{"compound": "monoclinic HfO2", "space_group": "P2_1/c, #14", "system": "carbon interstitial (C_i), spin-polarized, total moment 1 μB at charge state -1 and 0 μB at charge state -2, not the lowest-energy structure but a metastable one at charge state -1", "method": "DFT-r2SCAN", "remark": "one charge is never the lowest (negative U); the host also self-traps holes; such energies were too low in their lab check", "photon energy of vertical emission on hole capture at charge -2, if radiative [eV]": 1.60, "vertical optical ionization energy, hole to the valence band, initial charge state -1 [eV]": 3.75}
{"compound": "alpha-quartz SiO2", "space_group": "P3_221, #154", "system": "silicon vacancy (V_Si), spin-polarized, total moment 1 μB at charge state -1 and 0 μB at charge state -2, not the lowest-energy structure but a metastable one at charge state -2", "method": "HISS", "remark": "one charge is never the lowest (negative U); such values missed their lab check", "vertical photoluminescence energy for electron capture at charge -1 [eV]": 2.36, "vertical defect-to-conduction-band transition energy, initial charge -2 [eV]": 5.37, "photon energy of vertical emission on hole capture at charge -2, if radiative [eV]": 3.61, "vertical optical ionization energy, hole to the valence band, initial charge state -1 [eV]": 6.62}
{"compound": "4H-SiC", "system": "defect pair of a carbon vacancy and boron substituting for silicon (V_C–B_Si), hk pair with h on the C sublattice and k on the Si sublattice, net magnetic moment 1 μB when the charge is 0 and 0 μB when it is -1", "method": "DFT-HSE06", "remark": "such energies were too low in their lab check", "vertical photoluminescence energy for electron capture at charge 0 [eV]": 0.10, "vertical defect-to-conduction-band transition energy, initial charge -1 [eV]": 0.98, "photon energy of vertical emission on hole capture at charge -1, if radiative [eV]": 2.16, "vertical optical ionization energy, hole to the valence band, initial charge state 0 [eV]": 3.04}
{"compound": "monoclinic ZrO2", "space_group": "P2_1/c, #14", "system": "cobalt substituting for zirconium (Co_Zr), N↑ − N↓ equivalent to 4 μB at q = +1 and 5 μB at q = 0", "method": "DD-r²SCAN", "remark": "the same atoms are lower as another defect; the spin is unsure; such values missed their lab check", "vertical photoluminescence energy for electron capture at charge +1 [eV]": 4.15}
{"compound": "β-Si3N4", "system": "germanium substituting for nitrogen (Ge_N), 3-fold Si-coordinated N site, mean distance 1.73 Å, total magnetic moment 1 μB for q = +2 and 0 μB for q = +1", "method": "HISS", "remark": "one charge is never the lowest (negative U); such values missed their lab check", "vertical photoluminescence energy for electron capture at charge +2 [eV]": 5.00, "vertical optical ionization energy, hole to the valence band, initial charge state +2 [eV]": 1.62}
{"compound": "wurtzite GaN", "space_group": "P6_3mc, #186", "system": "sodium substituting for gallium (Na_Ga), N↑ − N↓ equivalent to 2 μB at q = 0 and 1 μB at q = -1", "method": "DFT-HSE06", "remark": "such energies were too low in their lab check", "vertical photoluminescence energy for electron capture at charge 0 [eV]": 1.80, "vertical defect-to-conduction-band transition energy, initial charge -1 [eV]": 2.82, "photon energy of vertical emission on hole capture at charge -1, if radiative [eV]": 0.39, "vertical optical ionization energy, hole to the valence band, initial charge state 0 [eV]": 1.41}
{"compound": "diamond cubic Si", "space_group": "Fd-3m", "system": "N on Si's site, net spin 0 μB at charge +1 and 1 μB at charge 0", "method": "DFT-HSE06", "remark": "such energies were too low in their lab check", "vertical photoluminescence energy for electron capture at charge +1 [eV]": 0.39, "vertical defect-to-conduction-band transition energy, initial charge 0 [eV]": 1.13, "vertical optical ionization energy, hole to the valence band, initial charge state +1 [eV]": 0.75}